First-principles data

PBEsol predicts that Re4ScSi2 (space group P4_2/mnm) has a mass density of 13.10 g/cc, an energy relative to competing phases of -16 meV atom⁻¹ and a DOS at EF of 0.50 per eV per atom.